hexagonal La2O2S in P-3m1, no. 164, (11-20) slab, d_slab = 6.0 Å by WC -> ionization potential (IP) 3.71 eV
HfSi in P63/mmc, (11-20) surface, 13.1 Å film by PBE -> electron work function 4.34 eV
Na6ZnSe2S2 in Cmc21 by LDA (remark: doubtful: it includes the strain energy of another functional's geometry) -> alloy formation enthalpy from the P63mc parent compounds Na6ZnSe4 and Na6ZnS4 1.310 meV atom⁻¹
InAl2SbAs2 in Imm2, (100) surface, 8.4 Å film by PBEsol -> calculated Eg (direct) 1.064 eV
ordered ZnS0.5Se0.5 in P-4m2, no. 115, neutral antisite S on the Se sublattice (S_Se), 32-atom host supercell, chemical potentials taken from the elemental phases by r²SCAN -> E_form -0.29 eV
Zn5S3SeTe in Imm2, (100) surface, 3.9 Å film by LAK (remark: doubtful: it includes the strain energy of another functional's geometry) -> surface energy σ 0.34 J/m²
WMoS3Se in P3m1, no. 156, As incorporated on the Se sublattice (As_Se), 1 of 4 replaced by PBE+D3(BJ) (remark: doubtful) -> net magnetic moment of the simulation cell (spin only) 0.384 μ_B, largest local spin magnetic moment μ_spin 0.063 μ_B
ordered Ga0.2Al0.8P in Imm2, no. 44, (100) slab, d_slab = 3.9 Å by r²SCAN -> surface energy σ 0.81 J/m²
Ga2AlP3 in P3m1, (11-20) surface, 7.8 Å film by WC -> EA 4.11 eV
scandium gallium aluminum nitride Sc2GaAlN4 in P4/mmm, no. 123 by PBEsol -> average electron effective mass 0.29 m₀
ordered Mg0.25Zn0.75 in P6_3/mmc, no. 194 by PET-OMAD-S (machine-learned potential) (remark: doubtful: the cell and its end members may not have kept one structure) -> mixing enthalpy (reference states: Mg and Zn, both in space group P63/mmc) -65.42 meV atom⁻¹
rock-salt MgO, (110) slab, d_slab = 4.5 Å by r2SCAN+rVV10 -> EA 2.85 eV [measured: MgO (Fm-3m): electron affinity = 0.85 eV]
lutetium nickel silicide LuNi2Si2 in I4/mmm, no. 139, neutral Ni vacancy (V_Ni), biaxially strained by -1% in the (001) plane, supercell of 25 atoms, pure-element chemical potentials by r²SCAN (remark: doubtful: it includes the strain energy of another functional's geometry) -> E_form 1.57 eV
indium aluminum phosphide InAl2P3 in P3m1, no. 156, neutral antisite P on the In sublattice (P_In), in-plane biaxial strain of -2.4%, (0001) orientation (pseudocubic {111}), 24-atom simulation cell, elemental phases as reference by PBE+D3(BJ) (remark: doubtful: it includes the strain energy of another functional's geometry) -> E_form 1.42 eV
potassium selenide K2Se3 in Cmc2_1, no. 36, (110) slab, d_slab = 6.0 Å by WC -> ionization potential (IP) 4.23 eV
hafnium zirconium tantalum selenide HfZrTaSe6, I incorporated on the Se sublattice (I_Se) (next to 2 Ta and 1 Zr) in a sheet, 1 of 18 replaced by PW91 (remark: doubtful) -> electron work function 4.92 eV